ferroelectric orthorhombic hafnium oxide, Ta incorporated on the Hf sublattice next to Zr incorporated on the Hf sublattice, charge 0, spin 1/2, about C1 symmetry, nucleus: Hf with 7 O at 2.04 to 2.24 Å, 3.5 Å from the atom with the most spin by hybrid DFT (HSE06) (remark: hardly checked against measurements for such a metal; the electron may be partly the host's own; the isotropic part lacks core polarization) → smallest-magnitude principal value of the ¹⁷⁷Hf hyperfine tensor 7.34 MHz, principal component of A(¹⁷⁷Hf) with the second-largest magnitude 7.86 MHz, ¹⁷⁷Hf principal hyperfine coupling constant (largest in magnitude) 8.39 MHz
ordered Hf0.5Zr0.5O2 (Pc, monoclinic), W incorporated on the Hf sublattice, polar orthorhombic phase, Hf and Zr in alternate (001) planes, charge -1, spin 3/2, about C1 symmetry, nucleus: Hf with 7 O at 2.04 to 2.24 Å, 3.42 Å from the atom with the most spin by hybrid DFT (HSE06) (remark: hardly checked against measurements for such a metal; the isotropic part lacks core polarization) → smallest-magnitude principal value of the ¹⁷⁷Hf hyperfine tensor 3.95 MHz, principal component of A(¹⁷⁷Hf) with the second-largest magnitude 4.20 MHz, ¹⁷⁷Hf principal hyperfine coupling constant (largest in magnitude) 4.65 MHz